Crystal & Space group & Functional & Remark & Theoretical min. direct gap [eV] & lab value \\
\hline
Ta3N5 & #63 & BEEF-vdW & - & 1.56 & - \\
tetragonal AgInSe2 & - & r²SCAN & - & 0.38 & band gap = 1.24 eV (chalcopyrite, 300 K) \\
CsSmCdSe3 & #63 & HSE06+D3 & 4f levels left out & 3.07 & band gap = 2.45 eV (single crystal, (001) face) \\
3R-LaCuO2 & - & LAK & - & 2.91 & - \\